Computed values

[DFT-r2SCAN] Li2ReRu2Ir3 (P-6m2): V/N = 13.8 Å³ per atom
[r2SCAN+rVV10] needle-like SrHfSe3 (remark: without LO-TO splitting): highest-frequency Γ mode without LO–TO splitting = 235 cm^-1
[Boltzmann equation in PET-OMAD, on a structure that the potential relaxed and DFT didn't] Ca2PtO4 (Cmmm), temperature: 300: coherence (tunnelling) conductivity normalised to total κ_L at 300 K (BTE, MLIP force constants) = 1 %, τ_4ph⁻¹/τ_tot⁻¹ for heat-carrying phonons at T = 300 K (machine-learned potential, Boltzmann equation) = 5 %, MFP below which phonons contribute 50% of κ_lat at 300 K (ML potential, BTE) = 48.0 nm
[DFT (LDA)] Cs2ZnSiO4 (I-4): computed band gap = 4.23 eV
[PBEsol, from the optical spectrum] Pd2In3 (P-3m1), wavelength: 633, thickness: 10: ω_p,intra = 5.68 eV
[r2SCAN, for the best-conducting or the mean polarisation] CaPt (Pm-3m): first plasmon energy E_p (best-conducting or mean polarisation) = 10.61 eV
[DFT-r2SCAN] tetragonal Ni3P: rms group velocity of electrons at the Fermi energy = 2.35 10⁵ m/s
[r2SCAN with independent particles and r2SCAN's gap, where absorption reaches 1 per μm] LaAuOTe (P4/nmm): absorption onset (α = 1 μm⁻¹) = 1.36 eV
[DFT-r2SCAN] LiN3 (C2/m): V/N = 10.7 Å³ per atom
[r2SCAN+rVV10] BaTl2Bi2S2 (R-3m): crystallographic density D_x = 7.44 g/cm3, decomposition energy (negative if stable) = 22 meV/atom, cohesive energy (E_coh) = 3.45 eV/atom
[linear response in r2SCAN] Ca2AgSi3 (Fmmm): electron-phonon coupling strength = 0.14
[DFT-r2SCAN] CaIrSn2 (Cmcm): volume-normalized absorption cross-section of a small spherical particle in water, averaged over λ = 700–1350 nm = 7.2 μm² per μm³, volume-normalized absorption cross-section of a small spherical particle in water, averaged over λ = 400–700 nm = 15.4 μm² per μm³
[DFT-r2SCAN] Cd2ZnGe3O9 (P-3): crystallographic density D_x = 6.66 g/cm3, decomposition energy (negative if stable) = 19 meV/atom, cohesive energy (E_coh) = 4.39 eV/atom
[r2SCAN+rVV10] Sr2Mg2P2Te (R-3m): net spin moment = 0.00 μB per atom
[PBEsol with the coupling to phonons] TlPb3Se4 (Pm-3m): electronic specific heat coefficient γ = 13.38 mJ/(mol K²)
[r2SCAN+rVV10] ScSeI (Pmmn): V/N = 30.8 Å³ per atom